DFT results

H-terminated Si(001)-(2×1) with one Sn atom in the nearest equivalent surface site not bonded to the reaction site, reaction H* + H* → H2(g) (recombinative desorption) at neighbouring atoms of two dimers in one row (Si-H and Si-H), 2.36 nm² surface cell; r2SCAN+rVV10 (remark: this method missed its lab check on barriers); activation energy E_a: 2.33 eV; barrier for the back reaction of the adsorbed products: 0.06 eV; overall kinetic barrier for reaction and desorption (largest cumulative climb between any state and a later one): 2.33 eV
H-Si(100) surface (2×1, 1 H on each dimer atom), etch step (*Si)2(*SiH)SiF + HF(g) → (*Si)2SiF2 + *SiH2 (HF breaking the Si-Si dimer bond; biaxially strained by +2%), 1.23 nm² surface cell; r2SCAN+rVV10 (remark: this method missed its lab check on barriers); activation energy from the adsorbed state: 1.46 eV; barrier height relative to the separated reactants: 1.06 eV; reverse barrier: 2.71 eV
LaF3(0001), ligand transfer F* + SiCl4 → Cl* + SiFCl3, which hands Cl to a top La atom (originally bonded to 9 F; already with 2 Cl in place of as many F), 1.33 nm² surface cell; RPBE//r2SCAN+rVV10 (remark: r2SCAN+rVV10 missed its lab check on barriers; a higher saddle may lie on the way; other bonds change too); activation energy from the adsorbed state: 0.99 eV; TS energy relative to separated reactants: 1.39 eV; E_TS − E_products(ads): 1.43 eV; overall barrier height with desorption, max(E_j − E_i) for state j after state i: 1.39 eV
otherwise hydrogen-covered silicon (001)-(2×1) surface, reaction Si3H8(g) → Si2H5* + SiH3* (dissociative adsorption; Si2H5 goes to the Ge atom and SiH3 to the Si atom) at the two atoms of one dimer (bare Si and bare Ge), 2.36 nm² surface cell; RPBE//r2SCAN+rVV10 (remark: r2SCAN+rVV10 missed its lab check on barriers); activation energy from the adsorbed state: 0.67 eV; transition state energy with respect to the isolated reactants: 0.87 eV; reverse barrier: 2.30 eV; energetic span δE, max(E_j − E_i) with state j after state i: 0.87 eV
clean TiN(100) surface, reaction [C4H9S]* + Mo(PhEt)2 → [C4H9S]Mo(PhEt)* + PhEt (Mo(PhEt)2 = bis(ethylbenzene)molybdenum) at a full inhibitor layer of butanethiol (bound by BuSH → C4H9S* + ½ H2; 5.6 per nm²), 1.78 nm² supercell; r2SCAN+rVV10 (remark: not checked against measurements; from a constrained structure, not a true saddle; its electronic state is in doubt; the reference layer relaxed to a lower form); activation barrier from the adsorbed state: 6.02 eV
amorphous Ta2O5 with 4.7 OH per nm², reaction O-H* + Ru(chd)(CO)3 → O-Ru(CO)3(chd·H)* (Ru(chd)(CO)3 = tricarbonyl(1,3-cyclohexadiene)ruthenium), 1.27 nm² cell; r2SCAN+rVV10 (remark: this method missed its lab check on barriers; one patch of a glass that a learned potential made; the slab has a lower form); activation barrier from the adsorbed state: 1.35 eV; TS energy relative to separated reactants: 0.25 eV
Ir(111), with a quarter layer of O in fcc hollows (2×2), reaction RuCp2 → Ru(C5H5)* + C5H5* (dissociative adsorption), 1.02 nm² surface cell; r2SCAN+rVV10 (remark: this method missed its lab check on barriers; a lower path may exist; the saddle covers only part of the step); activation energy from the adsorbed state: 0.26 eV; transition state energy with respect to the isolated reactants: -0.36 eV; reverse barrier from an intermediate: 0.57 eV; energetic span δE, max(E_j − E_i) with state j after state i: 0.26 eV
(0001) surface of rhenium carrying 1.0 F per nm² on the terrace, etch step *ReF3 + *F → ReF4(g) (the Re is an adatom, and takes F from the terrace), 1.05 nm² surface cell; rev-vdW-DF2//r2SCAN+rVV10 (remark: not checked against measurements; a higher saddle may lie on the way); energy barrier: 0.75 eV; E_TS − E_products(ads): 0.27 eV
otherwise H-covered 4H-SiC(0001) with bilayer steps, reaction H2O(g) → OH* + H* (dissociative adsorption; OH goes to the Si atom and H to the C atom) at an atom of a step's edge and a top atom bonded to it (bare C and bare Si), 2.62 nm² cell; rev-vdW-DF2//r2SCAN+rVV10 (remark: r2SCAN+rVV10 missed its lab check on barriers); activation energy from the adsorbed state: 0.26 eV; transition state energy with respect to the isolated reactants: -0.87 eV; reverse barrier: 2.89 eV
(0001) surface of fluorinated α-Al2O3, 10.2 F atoms/nm², ligand transfer F* + SiCl2(CH3)2 → Cl* + SiFCl(CH3)2, which hands Cl to a top Al atom (originally bonded to 2 O and 2 F), 1.37 nm² surface cell; RPBE//r2SCAN+rVV10 (remark: r2SCAN+rVV10 missed its lab check on barriers; the starting site has a lower form); activation energy from the adsorbed state: 0.59 eV; TS energy relative to separated reactants: 0.81 eV; E_TS − E_products(ads): 0.31 eV; overall barrier height with desorption, max(E_j − E_i) for state j after state i: 0.81 eV
α-cristobalite SiO2(101) with 4.9 single silanols per nm², etch step (*O)3Si(CH3) + HF(g) + H2O(g) → (*O)2SiF(CH3) + *OH + H2O(g) (HF breaking the Si-O back bond, with H2O as the proton's relay), 1.63 nm² cell; HSE06-D3(BJ)//r2SCAN+rVV10 with a ωB97M-V cluster correction (remark: r2SCAN+rVV10 missed its lab check on barriers); activation energy from the adsorbed state: 1.57 eV; barrier height relative to the separated reactants: 0.31 eV; reverse barrier from an intermediate: 0.10 eV
amorphous HfO2 with 6.7 OH per nm², reaction Hf(OtBu)4 → Hf(OtBu)3* + OtBu* (Hf(OtBu)4 = tetrakis(tert-butoxo)hafnium), 2.39 nm² cell; rev-vdW-DF2//r2SCAN+rVV10 (remark: r2SCAN+rVV10 missed its lab check on barriers; a higher saddle may lie on the way; an approximate top, which may be no true saddle; one patch of a glass that a learned potential made); activation barrier from the adsorbed state: 0.96 eV; TS energy relative to separated reactants: -0.89 eV
β-Si3N4(0001) with 6.0 NH2 and 6.0 NH per nm², reaction N-H* + SiH3(NiPr2) → N-SiH2(NiPr2)* + H2 (first ligand exchange), 1.50 nm² cell; rev-vdW-DF2//r2SCAN+rVV10 (remark: r2SCAN+rVV10 missed its lab check on barriers; a higher saddle may lie on the way); activation energy from the adsorbed state: 1.42 eV; E_TS relative to the separated reactants: 0.94 eV; transition-state energy relative to the adsorbed products: 1.92 eV; overall kinetic barrier (largest E_later − E_earlier over all pairs of states, counting desorption): 1.42 eV
Cl-passivated Ge(111), reaction SiH2Cl2(g) + Cl* → H* + SiHCl3(g) (exchange with a surface group; the two bonds swap partners) at a surface Ge atom, 1.25 nm² surface cell; HSE06-D3(BJ)//r2SCAN+rVV10 with a CCSD(T) cluster correction (remark: not checked against measurements); activation energy from the adsorbed state: 2.22 eV; transition state energy with respect to the isolated reactants: 1.93 eV; barrier for the back reaction of the adsorbed products: 2.62 eV; overall kinetic barrier for reaction and desorption (largest cumulative climb between any state and a later one): 2.22 eV
fluorinated rutile SnO2(110), with 4.7 terminal F and 4.7 bridging F per nm², etch step *SnF + *O + HF(g) + HF(g) → *SnF-F + *O-H + HF(g) (HF splitting its H-F bond over SnF and O, with a second HF as the proton's relay), 1.29 nm² surface cell; r2SCAN+rVV10 (remark: not checked against measurements; a higher saddle may lie on the way; sensitive to the slab's thickness; the saddle covers only a later part of the step); activation energy from the adsorbed state: 1.36 eV; barrier height relative to the separated reactants: 0.37 eV
amorphous WO3 with 4.1 OH per nm² (a model of tungsten's native oxide), reaction Hacac → acac* + H* (by O-H scission; Hacac = acetylacetone (enol)), 1.46 nm² cell; rev-vdW-DF2//r2SCAN+rVV10 (remark: r2SCAN+rVV10 missed its lab check on barriers; from a constrained structure, not a true saddle; one patch of a glass that a learned potential made); activation barrier from the adsorbed state: 0.65 eV; TS energy relative to separated reactants: -0.27 eV